DFT results

Q: What does r²SCAN ΔSCF on r²SCAN+rVV10 geometries give for a surface N atom (bonded to 3 Si, and to Hf of the adsorbate; 1.5 Å below the adsorbate-free surface's top heavy atom) beside intact adsorbed HfCl4 on amorphous Si3N4 slab terminated by NH2 (4.3 nm⁻²) and NH (4.3 nm⁻²) (at a coverage of 0.86/nm²) (remark: its lab check passed, but had no case like this; one small patch, and a learned potential made the glass; the surface is metastable, as it has a lower form)?
A: The core-level N 1s binding energy (from the vacuum level of the adsorbate-free surface, calibrated to one measured line) is 402.01 eV, the core-level N 1s binding-energy shift (relative to the substrate's own line) is 0.99 eV, the initial-state part of the N 1s shift (relative to the substrate's own line) is 1.32 eV and the final-state (screening) part of the N 1s shift (relative to the substrate's own line) is -0.33 eV.

Task: estimate the r²SCAN ΔSCF on r²SCAN+rVV10 geometries result for an N atom (in a molecule with no bond to the surface; bonded to 2 C and Ta; accepting an H bond from O) of intact adsorbed Ta(NMe2)5 on a-SiO2 with OH coverage of 4.1 nm⁻² (at a coverage of 0.69/nm²) (remark: its lab check passed, but had no case like this; one small patch, and a learned potential made the glass; the surface is metastable, as it has a lower form; at best metastable, as a reacted form is lower).
Answer: core-level N 1s binding energy (from the vacuum level of the adsorbate-free surface, calibrated to one measured line) 403.70 eV